Relaxed structures from a DFT study of interstitial H at the P core of the 30° Shockley partial in GaP (F-43m)

They can include metastable forms and reference structures, such as a clean host or a free molecule. Learned potentials proposed many of the starting structures, and made any amorphous part.

The defect in the dipole's cell (Ga288HP288, charge +1), relaxed in r2SCAN:
577
Lattice="20.6184 -18.908 0.9328 19.5518 18.908 -0.8187 0 0 15.4207" pbc="T T T"
P 12.017 9.047 -0.345
Ga 27.621 9.823 -0.275
P 16.544 5.898 -0.169
Ga 25.443 6.669 -0.196
P 18.744 9.036 -0.155
P 25.411 9.027 -0.2
Ga 14.265 9.827 -0.222
Ga 20.972 9.816 -0.15
P 14.287 12.191 -0.198
P 21.075 2.742 -0.061
Ga 16.65 3.544 -0.08
Ga 23.292 3.529 -0.089
P 23.225 5.887 -0.143
Ga 18.776 6.679 -0.14
P 20.971 12.176 -0.118
Ga 16.531 12.971 -0.126
Ga 23.191 12.957 -0.145
P 23.213 15.318 -0.074
P 16.593 15.331 -0.044
Ga 18.834 16.132 -0.02
P 18.97 -0.401 0.073
Ga 14.661 0.382 0.081
Ga 21.185 0.384 0.051
P 16.887 -3.547 0.215
Ga 25.827 -2.744 0.23
P 12.525 -0.507 0.235
Ga 12.513 -2.864 0.317
P 30.427 -3.448 0.387
Ga 10.316 -6.074 0.459
Ga 30.408 -5.832 0.479
P 10.35 -3.759 0.471
P 8.068 -6.743 0.572
Ga 5.865 -2.795 0.687
Ga 32.695 -2.701 0.825
P 5.915 -0.412 0.812
Ga 3.763 0.423 0.919
P 39.645 -0.408 1.054
Ga 37.439 0.395 1.114
P 4.059 2.773 1.143
P 32.869 -0.357 1.226
Ga 6.323 3.548 1.207
P 6.382 5.908 1.306
Ga 33.163 3.601 1.44
P 33.199 5.95 1.477
Ga 8.633 6.671 1.489
P 9.217 -0.617 1.636
P 10.995 2.689 1.645
P 30.952 2.885 1.608
Ga 28.76 6.725 1.611
P 28.743 9.071 1.632
Ga 10.894 9.865 1.557
P 13.166 5.893 1.66
P 26.56 5.899 1.724
Ga 15.409 6.681 1.741
P 15.388 9.041 1.718
Ga 24.303 9.808 1.736
P 24.408 2.747 1.842
Ga 13.227 3.535 1.756
Ga 26.618 3.537 1.777
P 19.89 5.889 1.796
Ga 22.114 6.671 1.785
P 22.082 9.029 1.774
Ga 17.626 9.822 1.77
P 17.638 12.182 1.803
P 24.295 12.166 1.765
Ga 19.869 12.968 1.82
P 28.888 -0.392 1.883
Ga 24.538 0.389 1.939
P 17.751 2.744 1.866
Ga 19.97 3.532 1.863
P 19.919 15.33 1.9
Ga 22.144 16.128 1.88
P 22.325 -0.403 1.978
Ga 11.304 0.358 2.031
Ga 17.88 0.388 2.009
P 18.009 -16.144 2.118
Ga 20.228 -15.344 2.084
P 20.234 -3.543 2.113
Ga 15.788 -2.768 2.15
Ga 22.458 -2.759 2.112
P 15.671 -0.407 2.062
P 20.291 -12.983 2.161
Ga 15.86 -12.184 2.221
Ga 22.517 -12.193 2.169
P 15.866 -9.828 2.248
P 22.545 -9.832 2.199
Ga 18.084 -9.045 2.204
Ga 24.777 -9.045 2.24
P 18.066 -6.686 2.193
P 24.775 -6.685 2.217
Ga 20.288 -5.901 2.174
P 26.973 -3.533 2.197
Ga 29.206 -2.708 2.238
Ga 30.941 0.627 2.241
Ga 13.619 -5.944 2.28
Ga 27.011 -5.892 2.285
P 13.589 -3.588 2.257
Ga 9.191 -2.907 2.322
P 29.278 -9.86 2.383
Ga 11.419 -9.084 2.375
P 11.406 -6.734 2.406
P 31.534 -6.665 2.44
Ga 6.956 -5.968 2.512
P 6.974 -3.614 2.562
Ga 7.213 0.386 2.626
Ga 33.787 -5.909 2.651
P 33.839 -3.549 2.734
Ga 36.104 -2.778 2.824
P 2.735 -0.409 2.851
Ga 0.534 0.402 2.911
P 36.338 -0.42 3.024
Ga 34.145 0.361 3.123
P 7.498 2.71 3.118
P 34.246 2.751 3.324
P 9.773 5.839 3.445
Ga 32.096 6.717 3.426
Ga 9.773 3.451 3.478
Ga 29.887 3.694 3.548
P 29.858 6.017 3.539
P 12.015 9.046 3.51
Ga 12.012 6.67 3.558
Ga 14.26 9.831 3.633
Ga 27.633 9.829 3.578
P 14.357 2.739 3.72
P 27.729 2.756 3.698
P 16.531 5.889 3.685
P 23.233 5.89 3.711
Ga 18.767 6.673 3.715
Ga 25.45 6.679 3.657
P 18.743 9.033 3.699
P 25.418 9.037 3.654
Ga 20.972 9.817 3.705
P 14.279 12.196 3.659
P 20.98 12.179 3.736
Ga 16.522 12.971 3.733
Ga 23.205 12.966 3.709
Ga 27.804 0.373 3.827
P 21.085 2.744 3.797
Ga 16.598 3.531 3.761
Ga 23.299 3.531 3.767
P 16.575 15.331 3.821
P 23.256 15.332 3.777
Ga 18.813 16.129 3.839
P 19.012 -0.404 3.927
P 25.606 -0.403 3.905
Ga 21.219 0.387 3.9
P 21.33 -16.138 4.003
Ga 23.564 -15.337 4.009
Ga 19.12 -2.762 4.036
Ga 14.482 0.388 3.951
Ga 16.898 -15.35 4.061
P 16.958 -12.985 4.131
P 23.635 -12.978 4.096
Ga 19.176 -12.194 4.096
P 19.195 -9.832 4.127
Ga 21.42 -9.045 4.122
P 21.408 -6.686 4.109
Ga 16.955 -5.911 4.125
Ga 23.638 -5.903 4.13
P 16.907 -3.552 4.073
P 23.587 -3.546 4.061
Ga 25.817 -2.751 4.091
P 12.237 -0.424 4.07
Ga 25.873 -12.192 4.155
P 25.911 -9.827 4.178
Ga 14.759 -9.06 4.192
P 14.743 -6.706 4.192
P 28.17 -6.662 4.237
P 30.442 -3.443 4.237
Ga 12.443 -2.782 4.156
P 12.546 -9.849 4.271
Ga 28.153 -9.037 4.281
Ga 10.262 -5.913 4.321
Ga 30.412 -5.829 4.33
P 10.225 -3.519 4.338
P 8.062 -6.724 4.427
Ga 5.933 -2.796 4.534
P 6.183 -0.425 4.623
Ga 32.732 -2.732 4.667
Ga 3.934 0.396 4.741
Ga 31.011 0.623 4.722
P 39.578 -0.41 4.924
Ga 37.377 0.397 4.997
P 4.079 2.76 4.987
Ga 6.329 3.539 5.031
P 33.062 -0.414 5.071
P 6.386 5.904 5.146
Ga 33.185 3.606 5.276
P 33.207 5.953 5.334
Ga 8.63 6.678 5.322
P 30.989 2.868 5.425
Ga 10.892 9.87 5.406
P 10.948 2.667 5.49
P 13.151 5.879 5.515
Ga 28.756 6.734 5.491
P 28.742 9.078 5.496
Ga 13.199 3.513 5.608
Ga 26.611 3.542 5.614
P 19.889 5.888 5.648
P 26.557 5.904 5.579
Ga 15.398 6.672 5.595
Ga 22.114 6.668 5.637
P 15.384 9.034 5.57
P 22.08 9.026 5.628
Ga 17.624 9.817 5.623
Ga 24.301 9.804 5.592
P 24.289 12.161 5.625
P 29.067 -0.341 5.728
P 17.732 2.746 5.704
P 24.404 2.746 5.7
Ga 19.958 3.53 5.71
P 17.639 12.177 5.654
Ga 19.87 12.966 5.67
P 19.922 15.329 5.744
Ga 22.147 16.131 5.719
Ga 17.88 0.39 5.825
Ga 24.508 0.388 5.821
Ga 20.211 -15.341 5.935
P 15.672 -0.406 5.85
P 22.305 -0.406 5.851
P 17.991 -16.143 5.974
P 20.285 -12.98 6.014
Ga 22.511 -12.184 6.019
Ga 20.289 -5.904 6.034
P 20.233 -3.546 5.977
P 26.995 -3.512 6.048
Ga 15.782 -2.766 5.986
Ga 22.456 -2.761 5.973
Ga 15.867 -12.184 6.077
P 15.87 -9.829 6.11
P 22.544 -9.824 6.051
Ga 18.087 -9.045 6.063
Ga 24.778 -9.036 6.09
P 18.067 -6.687 6.055
P 24.782 -6.675 6.07
Ga 13.617 -5.929 6.115
Ga 27.019 -5.875 6.134
P 13.577 -3.566 6.064
Ga 29.235 -2.675 6.085
Ga 11.175 0.36 6.066
P 29.276 -9.854 6.232
Ga 11.42 -9.084 6.198
P 11.408 -6.734 6.197
P 31.531 -6.661 6.296
Ga 6.951 -5.978 6.378
Ga 9.157 -2.894 6.382
Ga 33.783 -5.906 6.516
P 6.95 -3.628 6.453
P 33.827 -3.544 6.613
P 2.757 -0.404 6.638
Ga 36.089 -2.766 6.692
Ga 0.553 0.402 6.716
Ga 7.077 0.404 6.67
P 36.271 -0.403 6.922
Ga 34.059 0.419 7.046
P 7.438 2.741 6.986
P 9.152 -0.595 7.065
P 34.236 2.783 7.191
Ga 9.725 3.485 7.278
P 9.757 5.866 7.295
Ga 32.089 6.723 7.279
Ga 29.896 3.59 7.383
P 29.874 5.949 7.386
Ga 12.008 6.68 7.404
P 12.014 9.052 7.361
Ga 27.622 9.825 7.435
P 27.712 2.772 7.544
P 16.537 5.897 7.536
Ga 25.443 6.67 7.514
P 25.412 9.028 7.51
Ga 14.264 9.828 7.485
P 14.287 12.191 7.511
Ga 27.882 0.42 7.62
P 14.372 2.743 7.571
P 21.075 2.741 7.649
Ga 16.604 3.542 7.61
Ga 23.292 3.529 7.622
P 23.225 5.887 7.567
Ga 18.772 6.676 7.568
P 18.741 9.033 7.555
Ga 20.97 9.814 7.56
P 20.968 12.174 7.592
Ga 16.53 12.971 7.583
Ga 23.188 12.954 7.564
P 23.207 15.316 7.635
P 25.668 -0.392 7.733
P 16.593 15.331 7.666
Ga 18.833 16.132 7.691
P 21.322 -16.139 7.844
Ga 23.548 -15.335 7.837
P 18.968 -0.401 7.784
Ga 14.629 0.397 7.783
Ga 21.184 0.384 7.762
Ga 16.901 -15.347 7.925
P 23.63 -12.977 7.938
P 16.887 -3.545 7.925
P 23.598 -3.541 7.915
Ga 19.104 -2.759 7.89
Ga 25.829 -2.744 7.94
P 12.468 -0.432 7.885
P 16.96 -12.984 7.991
Ga 19.179 -12.194 7.954
Ga 25.866 -12.191 7.99
P 19.2 -9.833 7.984
P 25.907 -9.826 8.027
Ga 14.747 -9.053 8.044
Ga 21.425 -9.045 7.979
P 14.724 -6.693 8.042
P 21.415 -6.686 7.965
Ga 16.943 -5.906 7.98
Ga 23.645 -5.899 7.984
Ga 12.492 -2.808 8.007
P 12.527 -9.828 8.126
Ga 28.144 -9.023 8.121
P 28.164 -6.653 8.089
P 30.427 -3.446 8.097
Ga 10.316 -6.064 8.166
Ga 30.408 -5.829 8.186
P 10.346 -3.745 8.175
P 8.069 -6.74 8.282
Ga 5.857 -2.801 8.391
Ga 32.696 -2.7 8.535
P 5.892 -0.418 8.511
Ga 3.743 0.418 8.625
P 39.644 -0.408 8.766
Ga 37.439 0.394 8.826
P 4.007 2.773 8.839
P 32.87 -0.356 8.937
Ga 6.239 3.565 8.853
P 6.359 5.923 9.003
Ga 8.594 6.735 9.143
Ga 33.165 3.601 9.151
P 33.2 5.95 9.187
P 9.201 -0.611 9.328
P 10.991 2.694 9.288
P 30.954 2.885 9.319
Ga 28.76 6.726 9.321
P 28.743 9.073 9.342
Ga 10.897 9.871 9.262
P 13.168 5.904 9.357
P 26.561 5.9 9.434
Ga 15.416 6.686 9.449
P 15.388 9.044 9.427
Ga 24.302 9.808 9.446
Ga 26.618 3.538 9.487
Ga 13.228 3.555 9.455
P 19.888 5.888 9.504
Ga 22.113 6.67 9.495
P 22.081 9.029 9.483
Ga 17.628 9.823 9.48
P 17.638 12.183 9.513
P 24.294 12.167 9.475
Ga 19.869 12.969 9.531
P 28.889 -0.391 9.594
Ga 24.538 0.388 9.65
P 17.732 2.745 9.556
P 24.409 2.746 9.552
Ga 19.958 3.531 9.564
P 19.918 15.33 9.611
Ga 22.144 16.127 9.592
P 22.325 -0.404 9.688
Ga 11.28 0.355 9.74
Ga 17.867 0.39 9.712
P 18.008 -16.145 9.829
Ga 20.227 -15.344 9.794
P 20.235 -3.544 9.824
Ga 22.459 -2.76 9.823
P 15.653 -0.402 9.759
P 20.291 -12.983 9.871
Ga 15.862 -12.185 9.931
Ga 22.516 -12.192 9.875
P 22.545 -9.832 9.909
Ga 18.086 -9.046 9.914
Ga 24.777 -9.044 9.947
P 18.067 -6.687 9.902
P 24.775 -6.684 9.928
Ga 20.29 -5.902 9.884
P 13.574 -3.564 9.946
P 26.974 -3.532 9.909
Ga 15.781 -2.763 9.855
Ga 29.207 -2.708 9.949
P 15.867 -9.829 9.958
Ga 13.613 -5.928 9.982
Ga 27.011 -5.891 9.996
Ga 9.186 -2.905 10.027
Ga 30.942 0.627 9.951
P 29.267 -9.818 10.08
Ga 11.419 -9.08 10.084
P 11.405 -6.728 10.114
P 31.534 -6.661 10.151
Ga 6.956 -5.968 10.222
P 6.97 -3.612 10.269
Ga 7.199 0.362 10.31
Ga 33.788 -5.907 10.361
P 33.84 -3.547 10.444
Ga 36.105 -2.777 10.535
P 2.733 -0.409 10.567
Ga 0.532 0.402 10.625
P 36.34 -0.419 10.736
Ga 9.467 3.702 10.664
Ga 34.146 0.361 10.834
P 7.375 2.716 10.784
P 34.248 2.752 11.036
P 9.749 5.942 11.129
Ga 32.097 6.717 11.135
P 29.858 6.017 11.249
P 12.015 9.048 11.222
Ga 29.888 3.694 11.258
Ga 12.044 6.674 11.259
Ga 14.264 9.833 11.344
Ga 27.633 9.829 11.287
P 14.365 2.736 11.418
P 27.729 2.756 11.408
P 16.534 5.89 11.394
P 23.232 5.89 11.42
Ga 18.771 6.674 11.425
Ga 25.449 6.679 11.367
P 18.744 9.034 11.409
P 25.417 9.038 11.364
Ga 20.974 9.818 11.415
P 14.279 12.198 11.37
P 20.982 12.181 11.446
Ga 16.524 12.972 11.443
Ga 23.207 12.968 11.419
Ga 27.804 0.373 11.538
P 21.08 2.744 11.5
Ga 16.609 3.531 11.463
Ga 23.295 3.531 11.474
P 16.576 15.332 11.532
P 23.26 15.336 11.488
P 19.007 -0.403 11.63
P 25.607 -0.404 11.616
Ga 21.215 0.387 11.607
Ga 18.814 16.129 11.551
P 21.325 -16.138 11.718
Ga 23.555 -15.334 11.726
Ga 19.117 -2.761 11.743
Ga 14.484 0.382 11.66
Ga 16.901 -15.35 11.774
P 16.96 -12.986 11.843
P 23.629 -12.976 11.808
Ga 19.178 -12.195 11.808
P 19.197 -9.833 11.838
Ga 21.422 -9.046 11.834
P 21.409 -6.687 11.82
Ga 16.954 -5.91 11.832
Ga 23.64 -5.905 11.842
P 16.903 -3.551 11.777
P 23.588 -3.547 11.773
Ga 25.817 -2.753 11.804
P 12.232 -0.423 11.782
Ga 25.862 -12.184 11.861
P 25.908 -9.823 11.89
Ga 14.758 -9.056 11.897
P 14.739 -6.701 11.891
P 30.442 -3.444 11.948
Ga 12.44 -2.787 11.861
P 12.546 -9.847 11.979
Ga 28.148 -9.031 11.998
P 28.169 -6.659 11.95
Ga 10.261 -5.912 12.03
Ga 30.413 -5.829 12.042
P 10.22 -3.516 12.046
P 8.061 -6.723 12.137
Ga 5.939 -2.793 12.244
H 10.607 2.618 12.243
P 6.195 -0.416 12.334
Ga 32.733 -2.732 12.378
Ga 31.011 0.623 12.433
Ga 3.94 0.394 12.455
P 39.58 -0.409 12.639
Ga 37.378 0.397 12.71
P 4.081 2.761 12.703
P 33.062 -0.414 12.782
Ga 6.319 3.562 12.775
P 6.373 5.916 12.861
Ga 33.185 3.606 12.986
P 33.207 5.954 13.043
P 30.989 2.868 13.136
Ga 8.607 6.68 13.066
Ga 10.895 9.867 13.125
P 13.162 5.882 13.232
Ga 28.755 6.733 13.2
P 28.741 9.078 13.205
Ga 26.609 3.542 13.323
P 26.556 5.903 13.289
Ga 15.411 6.68 13.307
Ga 22.115 6.669 13.347
P 15.388 9.039 13.282
P 22.08 9.027 13.338
Ga 17.629 9.82 13.334
Ga 24.301 9.804 13.302
P 24.289 12.161 13.336
P 29.067 -0.341 13.439
P 17.738 2.746 13.412
P 24.401 2.746 13.408
Ga 13.351 3.53 13.365
Ga 19.963 3.53 13.417
P 19.89 5.888 13.359
P 17.642 12.18 13.365
Ga 19.873 12.969 13.381
Ga 22.152 16.133 13.432
Ga 17.886 0.39 13.533
Ga 24.506 0.388 13.53
P 11.183 2.551 13.548
P 19.926 15.331 13.455
P 15.679 -0.411 13.556
P 22.303 -0.406 13.559
P 17.994 -16.142 13.689
Ga 20.216 -15.341 13.655
P 20.287 -12.98 13.728
Ga 22.513 -12.185 13.737
Ga 20.287 -5.903 13.743
P 20.231 -3.545 13.684
Ga 15.784 -2.772 13.694
Ga 22.454 -2.761 13.682
Ga 15.867 -12.182 13.786
P 15.868 -9.826 13.817
P 22.545 -9.826 13.765
Ga 18.086 -9.045 13.772
Ga 24.779 -9.039 13.809
P 18.065 -6.686 13.763
P 24.783 -6.677 13.783
Ga 13.618 -5.936 13.82
P 13.579 -3.576 13.769
P 26.995 -3.515 13.761
Ga 29.235 -2.676 13.797
P 29.277 -9.855 13.949
Ga 11.419 -9.085 13.906
P 11.408 -6.736 13.906
Ga 27.021 -5.878 13.852
Ga 11.249 0.22 13.865
P 31.531 -6.664 14.008
Ga 6.95 -5.979 14.089
Ga 9.16 -2.908 14.099
Ga 33.783 -5.907 14.228
P 6.95 -3.629 14.166
P 33.827 -3.545 14.323
Ga 36.088 -2.766 14.402
P 2.767 -0.401 14.355
Ga 0.56 0.403 14.43
Ga 7.1 0.402 14.387
P 36.27 -0.403 14.633
P 7.463 2.737 14.698
P 9.166 -0.618 14.796
Ga 34.058 0.42 14.757
P 34.235 2.784 14.902
P 9.768 5.853 15.011
Ga 32.088 6.723 14.989
Ga 9.721 3.482 15.117
Ga 29.894 3.59 15.092
P 29.873 5.948 15.095
Ga 12.018 6.673 15.13
Ga 27.881 0.42 15.33
P 14.437 2.736 15.324
P 27.71 2.772 15.253
P 25.666 -0.392 15.443
P 21.337 -16.139 15.562
Ga 16.9 -15.346 15.636
Ga 23.57 -15.339 15.571
P 23.596 -3.541 15.625
Ga 19.104 -2.759 15.6
P 16.959 -12.983 15.701
P 23.635 -12.98 15.656
Ga 19.178 -12.193 15.666
Ga 25.871 -12.196 15.727
P 19.199 -9.832 15.694
P 25.911 -9.831 15.745
Ga 21.424 -9.044 15.691
P 21.414 -6.685 15.675
Ga 16.942 -5.907 15.69
Ga 23.644 -5.899 15.696
P 12.526 -9.828 15.835
Ga 14.747 -9.054 15.753
P 14.724 -6.695 15.751
P 28.167 -6.665 15.805
Ga 28.152 -9.04 15.853
